DFT results

| compound | system | theory | remark | result |
|---|---|---|---|---|
| non-crystalline InGaZnO4 formed by cooling at 3 kelvin per picosecond | In atom (bonded to 6 O at 2.12 to 2.49 Å), defect-free, quenched sample 1 | r2SCAN with semicore states | such values missed their lab check, which had only other elements; a learned potential made the glass | nuclear quadrupole interaction constant C_Q(¹¹⁵In) 204 MHz |
| a-InGaZnO (In:Ga:Zn = 3:1:1) | In atom (bonded to 5 O; to 6 O without the defect; 2.41 Å from the defect) at an O vacancy holding one H (charge +1; as H on metal; the missing O was bonded to 2 In and 2 Zn; nearest metals Zn at 2.0 Å, In at 2.1 Å, In at 2.4 Å, Zn at 2.6 Å and Zn at 3.1 Å) | HSE06 on r2SCAN geometries | such values missed their lab check, which had only other elements; a learned potential made the glass | nuclear quadrupole interaction constant C_Q(¹¹⁵In) 312 MHz |
| a-InGaZnO (In:Ga:Zn = 1:1:2) | In atom (with a share of the trapped electrons; neighbours O at 2.14, 2.15, 2.29 and 2.31 Å; nearest metal In at 2.80 Å; 5.02 Å from the defect) at interstitial H (charge -1; as a hydroxyl; nearest metals Ga at 2.4 Å, In at 2.6 Å, Zn at 2.9 Å, Ga at 3.1 Å and Ga at 3.3 Å) | DFT (r2SCAN) | such values missed their lab check, which had only other elements; a learned potential made the glass; metals trap two of the electrons, and in HSE06 such forms are almost never as stable as charge +1; includes a lasting rearrangement of the glass | nuclear quadrupole interaction constant C_Q(¹¹⁵In) 322 MHz; electric field gradient asymmetry parameter 0.28 |
| amorphous In-Ga-Zn oxide (In:Ga:Zn = 4:2:3) | In atom (bonded to 5 O at 2.03 to 2.22 Å), defect-free, quenched sample 5 | r2SCAN with semicore states | such values missed their lab check, which had only other elements; a learned potential made the glass | nuclear quadrupole interaction constant C_Q(¹¹⁵In) 336 MHz |
| a-InGaZnO (In:Ga:Zn = 3:1:2) | In atom (bonded to 5 O at 2.05 to 2.37 Å), defect-free, quenched sample 7 | HSE06 on r2SCAN geometries | such values missed their lab check, which had only other elements; a learned potential made the glass | nuclear quadrupole interaction constant C_Q(¹¹⁵In) 247 MHz |
| a-InGaZnO (In:Ga:Zn = 5:1:3) | In atom (bonded to 5 O; to 6 O without the defect; 2.48 Å from the defect) at an O vacancy holding two H (charge 0; as two H on metals; the missing O was bonded to 3 In and 1 Zn; nearest metals In at 2.0 Å, In at 2.5 Å, Zn at 2.5 Å, In at 2.7 Å and In at 2.8 Å) | DFT (r2SCAN) | such values missed their lab check, which had only other elements; a learned potential made the glass; includes a lasting rearrangement of the glass | nuclear quadrupole interaction constant C_Q(¹¹⁵In) -108 MHz; electric field gradient asymmetry parameter 0.63 |
| a-InZnO (In:Zn = 2:1) | In atom (bonded to 6 O at 2.11 to 2.55 Å), defect-free, quenched sample 2 | DFT (r2SCAN) | such values missed their lab check, which had only other elements; a learned potential made the glass; the sign means little, as η is near 1 | nuclear quadrupole interaction constant C_Q(¹¹⁵In) 206 MHz; electric field gradient asymmetry parameter 0.92 |
| amorphous In-Ga-Zn oxide (In:Ga:Zn = 4:1:1) | In atom (bonded to 5 O at 2.09 to 2.20 Å), defect-free, quenched sample 4 | LAK on r2SCAN geometries | such values missed their lab check, which had only other elements; a learned potential made the glass | nuclear quadrupole interaction constant C_Q(¹¹⁵In) 307 MHz |
| a-InGaO (In:Ga = 3:1) | In atom (bonded to 6 O; 3.26 Å from the defect) at an O vacancy holding two H (charge +2; as one H on metal and a hydroxyl; the missing O was bonded to 2 In and 2 Ga; nearest metals Ga at 2.0 Å, In at 2.2 Å, Ga at 2.2 Å, In at 2.7 Å and Ga at 3.4 Å) | HSE06 on r2SCAN geometries | such values missed their lab check, which had only other elements; a learned potential made the glass; the sign means little, as η is near 1 | nuclear quadrupole interaction constant C_Q(¹¹⁵In) -114 MHz |
| a-InGaZnO (In:Ga:Zn = 1:2:1) | In atom (bonded to 5 O; 3.91 Å from the defect) at an O vacancy (charge 0; the missing O was bonded to 3 Ga; nearest metals Ga at 1.6 Å, Ga at 1.8 Å, Ga at 2.4 Å, Zn at 2.7 Å and Ga at 3.5 Å) | DFT (r2SCAN) | such values missed their lab check, which had only other elements; a learned potential made the glass | nuclear quadrupole interaction constant C_Q(¹¹⁵In) 118 MHz; electric field gradient asymmetry parameter 0.52 |
| a-InZnO (In:Zn = 1:2) | In atom (neighbours O at 2.14, 2.17, 2.19, 2.24, 2.25 and 2.36 Å; nearest metal In at 3.13 Å; 2.77 Å from the defect) at interstitial H (charge +1; as a hydroxyl; nearest metals Zn at 2.3 Å, Zn at 2.4 Å, In at 2.4 Å, Zn at 2.4 Å and In at 2.8 Å) | HSE06 on r2SCAN geometries | such values missed their lab check, which had only other elements; a learned potential made the glass; the sign means little, as η is near 1 | nuclear quadrupole interaction constant C_Q(¹¹⁵In) 166 MHz; electric field gradient asymmetry parameter 0.94 |
| a-InGaZnO (In:Ga:Zn = 5:1:6) | In atom (bonded to 6 O; to 5 O without the defect; 2.75 Å from the defect) at an O vacancy holding two H (charge +2; as one H on metal and a hydroxyl; the missing O was bonded to 1 In and 3 Zn; nearest metals Zn at 1.8 Å, In at 2.0 Å, Zn at 2.4 Å, Zn at 2.4 Å and In at 3.6 Å) | LAK on r2SCAN geometries | such values missed their lab check, which had only other elements; a learned potential made the glass; includes a lasting rearrangement of the glass | nuclear quadrupole interaction constant C_Q(¹¹⁵In) 111 MHz |